DFT results

Sn<sub>3</sub>MoF<sub>9</sub> [Cc] was studied in r2SCAN+U, where its rigidity modulus equals 8.7 GPa, its Young's modulus equals 21.7 GPa, its transverse contraction ratio equals 0.25, its density equals 4.00 g cm⁻³, its bulk modulus under hydrostatic loading equals 13.0 GPa and its elastic anisotropy index Aᵁ equals 2.5. Within r2SCAN+U, NiMn15O32 [R-3m] is found to have an electron effective mass for density of states calculations of 2.0 m_e, an effective density of states for electrons at T = 300 K of 7.2e+19 per cm³, a gap to the next-higher conduction band in the same spin channel of 0.00 eV, a separation between E<sub>c</sub>↑ and E<sub>c</sub>↓ of 0.19 eV, a m<sub>h</sub>* of 8.7 m_e and a m*<sub>DOS</sub>,h of 15 m_e. Within r2SCAN+U, NaAg2UCl8 [P-1] is found to have an on-site magnetic moment m_U of 1.15 μ_B. K3Ca2NpO6 [C2/m] was studied in r²SCAN, where its minimum Np–O interatomic distance equals 2.17 angstrom, its minimum Ca–O interatomic distance equals 2.39 angstrom and its minimum K–O interatomic distance equals 2.71 angstrom. ZrRh<sub>2</sub>Zn [P4/mmm] was studied in r²SCAN, where its Zr 4d contribution to N(E<sub>F</sub>) in states per eV per Zr atom equals 0.29, its Rh 4d contribution to N(E<sub>F</sub>) in states per eV per Rh atom equals 0.40 and its Zn 3d contribution to N(E<sub>F</sub>) in states per eV per Zn atom equals 0.002. Pd<sub>3</sub>Ag<sub>2</sub>Au<sub>6</sub> [C2/m] was studied in r²SCAN, where its colour parameter L* equals 80, its CIE a* equals 1, its yellowness (b*) equals 6 and its C* equals 6. Within r²SCAN, Pd3Pt3In2 [Pmmm] is found to have an electronic density of states N(E<sub>F</sub>) with SO coupling of 0.72 per eV per atom. Within r²SCAN, Pd3Zn5 [Fmmm] is found to have a reflectivity for light of wavelength 450 nm of 45 %, a reflectivity for light of wavelength 550 nm of 60 %, a reflectivity for light of wavelength 633 nm of 70 % and a reflectivity for light of wavelength 650 nm of 72 %. Within r²SCAN, Hf4Ni3Pt [Pmm2] is found to have a hyperbolic bandwidth of 0.00 eV and an avg. Im ε<sub>inter</sub> for λ from 800 to 2500 nm of 44. Within r²SCAN, ordered NiGa<sub>0.8</sub>Al<sub>0.2</sub> [P4/mmm] is found to have a resistivity × MFP, worst axis of 8.24 ×10⁻¹⁶ Ω m². Mg4In2Ga3 [C2/m] was studied in r²SCAN, where its occupation n_4p per Ga atom equals 2.5 and its band center ε_4p − E<sub>F</sub> of occupied Ga states equals -3.20 eV. Within r²SCAN, Li<sub>2</sub>MnS<sub>3</sub> [C2/m] is found to have an E<sub>form</sub> of -1.15 eV per atom. KNa<sub>2</sub>O(OH) [I4mm] was studied in r²SCAN, where its V<sub>zz</sub>(K) equals 2.97 ×10²¹ V/m², its potassium electric field gradient (EFG) asymmetry parameter equals 0.00, its magnitude of e²qQ/h at the K site equals 4.33 MHz, its maximum potassium nuclear quadrupole resonance (NQR) frequency equals 2.16 MHz, its V<sub>zz</sub>(Na) equals -1.26 ×10²¹ V/m² and its sodium electric field gradient (EFG) asymmetry parameter equals 0.81. Within r²SCAN, Y<sub>2</sub>Cu<sub>2</sub>Bi [P4/mbm] is found to have a mean atoms-in-molecules (AIM) basin volume for Y of 16.7 Å³, a mean atoms-in-molecules (AIM) basin volume for Cu of 21.2 Å³ and a mean atoms-in-molecules (AIM) basin volume for Bi of 33.9 Å³. KRhGeO<sub>4</sub> [Imma] was studied in r2SCAN+SOC, where its r2SCAN band gap with spin-orbit coupling equals 1.65 eV. La<sub>2</sub>YMg<sub>9</sub> [R-3m] was studied in r²SCAN (remark: metallic, and in good metals electrons carry most of the heat), where its Pugh ratio (K/G) equals 2.11, its longitudinal sound velocity v<sub>L</sub> equals 4.58 km s⁻¹, its shear wave velocity equals 2.47 km s⁻¹, its Debye velocity equals 2.76 km s⁻¹, its Debye temperature (Θ<sub>D</sub>) equals 275 K and its theoretical minimum κ<sub>L</sub> equals 0.59 W/mK. Sc<sub>2</sub>Mn<sub>12</sub>GaGe<sub>11</sub> [P-6m2] was studied in r²SCAN, where its on-site magnetic moment m_Ga equals -0.11 μ_B. Within r2SCAN+U shifted to the HSE06 gap, BaTiF<sub>5</sub> [C2/c] is found to have a long-wavelength refractive index of 1.45, a high-frequency relative permittivity of 2.12, an index of refraction n for 589 nm light of 1.46, a birefringence in the long-wavelength limit of 0.038, a refractive-index anisotropy at 589 nm of 0.040 and an Abbe number of 70. Within r²SCAN, Rb2W2O7 [Pbam] is found to have an electron mass parallel to the c-axis of 0.55 m_e, an electron mass parallel to the a-axis of 4.5 m_e and an electron mass parallel to the b-axis of 25 m_e. C<sub>7</sub>H<sub>5</sub>ClN<sub>4</sub>O [P2<sub>1</sub>/c] was studied in r2SCAN+rVV10, where its electron effective mass for density of states calculations equals 6.8 m_e, its effective density of states for electrons at T = 300 K equals 4.5e+20 per cm³, its energy difference between the first and second conduction bands equals 0.00 eV, its m<sub>h</sub>* equals 15 m_e, its m*<sub>DOS</sub>,h equals 11 m_e and its effective DOS N<sub>v</sub> (T = 300 K) equals 9e+20 per cm³. K<sub>3</sub>Ce<sub>2</sub>YSe<sub>6</sub> [C2/m] was studied in r2SCAN+rVV10, where its minimum Y–Se interatomic distance equals 2.90 angstrom, its minimum Ce–Se interatomic distance equals 2.98 angstrom and its minimum K–Se interatomic distance equals 3.28 angstrom. Within r2SCAN+U, BiMnNbO<sub>5</sub> [P-1] is found to have an occupation n_4d per Nb atom of 2.7, a centre of gravity of the occupied Nb 4d states with respect to the top of the valence band of -4.51 eV, an occupation n_2p per O atom of 4.9 and a centre of gravity of the occupied O 2p states with respect to the top of the valence band of -3.53 eV. SrBi5 [Cmmm] was studied in r2SCAN+rVV10, where its Sr 4d contribution to N(E<sub>F</sub>) in states per eV per Sr atom equals 0.23, its Bi 6s contribution to N(E<sub>F</sub>) in states per eV per Bi atom equals 0.030 and its Bi 6p contribution to N(E<sub>F</sub>) in states per eV per Bi atom equals 0.48. K2BaUSe4 [P2/m] was studied in r2SCAN+rVV10, where its absolute difference between majority- and minority-spin VBM energies equals 0.96 eV and its energy separation between the spin-up and spin-down conduction band minima equals 0.98 eV. Within r²SCAN, Y<sub>2</sub>CoSn<sub>4</sub> [Amm2] is found to have an Y 4d contribution to N(E<sub>F</sub>) in states per eV per Y atom of 0.59, a Co 3d contribution to N(E<sub>F</sub>) in states per eV per Co atom of 1.14, a Sn 5s contribution to N(E<sub>F</sub>) in states per eV per Sn atom of 0.057 and a Sn 5p contribution to N(E<sub>F</sub>) in states per eV per Sn atom of 0.29. Within r2SCAN+rVV10, BeSnSb<sub>2</sub> [I-42d] is found to have a ⟨q<sub>Bader</sub>⟩(Be) of 1.46 e, a ⟨q<sub>Bader</sub>⟩(Sn) of 0.34 e and a ⟨q<sub>Bader</sub>⟩(Sb) of -0.90 e. Within r2SCAN+rVV10, Bi<sub>3</sub>SeBr<sub>7</sub> [P3m1] is found to have a m<sub>e</sub>* of 0.46 m_e. Within r²SCAN, Pt<sub>6</sub>GaSn [P4/mmm] is found to have a bulk modulus of 230 GPa. Zr2(PO4)2(SO4) [Pc] was studied in r²SCAN, where its effective hole mass along a direction tilted 10° from the normal to the b–c plane equals 9.7 m_e, its b-axis hole mass m<sub>h</sub>,b equals 30 m_e and its hole effective mass at 10° from the c axis equals 33 m_e. C7H5Br2NO [P212121] was studied in r2SCAN+rVV10, where its electron mass parallel to the a-axis equals 2.7 m_e, its electron mass parallel to the b-axis equals 15 m_e and its electron mass parallel to the c-axis equals 16 m_e. Within r2SCAN+rVV10, YMgBi<sub>2</sub> [P4/nmm] is found to have a mean atoms-in-molecules (AIM) basin volume for Y of 18.9 Å³, a mean atoms-in-molecules (AIM) basin volume for Mg of 8.1 Å³ and a mean atoms-in-molecules (AIM) basin volume for Bi of 41.8 Å³. ordered InBr<sub>0.6</sub>Cl<sub>0.4</sub> [C2/m] was studied in r2SCAN+rVV10, where its effective electron mass at 5° to the [10−1] direction equals 0.18 m_e and its conduction-band effective mass normal to that direction equals 0.20 m_e.